* InGa₄N₅ (R3m): DFT-PBEsol computed widest gap near the Fermi level 0.561 eV, computed gap between filled and empty levels 0.561 eV [lab value: In0.20Ga0.80N (alloy, P63mc): band gap 2.4 eV (film, 298 K, n-type, corrected for Fermi energy using interpolated electron mass, resonant Raman scattering)]
* zinc-blende CuCl (F-43m), Te substituting for Cl, 1 in 16: DFT-PBEsol (remark: doubtful: it includes the strain energy of another functional's geometry) substitution energy 1.72 eV